Calculated properties

Task: estimate the r2SCAN+SOC result for the (11-20) surface plane of ScTaC2 (space group R-3m, no. 166) (thickness t = 7.9 Å) (remark: doubtful: it includes the strain energy of another functional's geometry).
Answer: γ_surf 3.4 J m-2

Q: What does DFT-LDA give for the (11-20) surface of AgIn (space group P-6m2) (9.5 Å film)?
A: The γ_surf is 0.7 J m-2.

Q: What does r2SCAN meta-GGA give for the (100) surface plane of HfVSi (space group P4/nmm, no. 129) (thickness t = 9.1 Å)?
A: The γ_surf is 2.8 J m-2.

Q: What does SevenNet-l3i5 (machine-learned potential) give for the (11-20) surface of YAgF4 (space group R-3m) (7.9 Å film)?
A: The γ_surf is 0.4 J m-2.

Task: estimate the DFT (PBE) result for the (101) surface of Bi2O2Se (space group I4/mmm) (11.1 Å film) (remark: doubtful: it includes the strain energy of another functional's geometry).
Answer: γ_surf 0.5 J m-2

Q: What does MACE-MPA-0 (machine-learned potential) give for the (110) surface plane of Ni2GeSi (space group Pmm2, no. 25) (thickness t = 6.8 Å)?
A: The γ_surf is 0.8 J m-2.

Task: estimate the DFT (PBEsol) result for the (110) surface plane of VW2Si6 (space group Immm, no. 71) (thickness t = 8.8 Å).
Answer: γ_surf 2.5 J m-2

Experimentally, Zr (α (hcp), P63/mmc) has a mean surface energy of 1.9 J/m².
Q: What does ADP (force field) give for the (0001) surface of alpha-Zr (space group P63/mmc) (7.7 Å film)?
A: The γ_surf is 0.9 J m-2.

Task: estimate the DFT (PBEsol) result for the (11-20) surface plane of BeGePAs (space group R3m, no. 160) (thickness t = 7.5 Å).
Answer: γ_surf 0.9 J m-2

Task: estimate the PET-MAD-S 1.6 (machine-learned potential) result for the (110) surface plane of B1 CsCl (thickness t = 12.2 Å).
Answer: γ_surf 0.2 J m-2

Task: estimate the PET-MAD-S 1.6 (machine-learned potential) result for the (11-20) surface plane of BaSi2 (space group P6/mmm, no. 191) (thickness t = 12.3 Å).
Answer: γ_surf 0.4 J m-2

Task: estimate the BLYP result for the (010) surface plane of Nb2SC (space group Imm2, no. 44) (thickness t = 4.8 Å) (remark: doubtful: it includes the strain energy of another functional's geometry).
Answer: γ_surf 1.8 J m-2

Task: estimate the PET-OMAD-S (machine-learned potential) result for the (100) surface plane of AgCu2Sn (space group Pmn21, no. 31) (thickness t = 8.9 Å).
Answer: γ_surf 0.9 J m-2

Q: What does DFT-LDA give for the (11-20) surface plane of KYF4 (space group R-3m, no. 166) (thickness t = 4.0 Å)?
A: The γ_surf is 0.5 J m-2.

Task: estimate the BLYP result for the (11-20) surface plane of GeS (space group R3m, no. 160) (thickness t = 22.6 Å) (remark: doubtful: it includes the strain energy of another functional's geometry).
Answer: γ_surf -0.1 J m-2

Task: estimate the DFT-LDA result for the (100) surface plane of HfNb3Ti2C6 (space group C2/m, no. 12) (thickness t = 13.3 Å) (remark: doubtful: it includes the strain energy of another functional's geometry).
Answer: γ_surf 2.0 J m-2